Calculated properties

rhombohedral RbGdS2 (space group R-3m) | r²SCAN+rVV10 | nearest-neighbour Gd–S distance 2.79 Å | nearest-neighbour Rb–S distance 3.31 Å
tetragonal CsNaS (space group P4/nmm) | r²SCAN+rVV10 | nearest-neighbour Na–S distance 2.81 Å | nearest-neighbour Cs–S distance 3.56 Å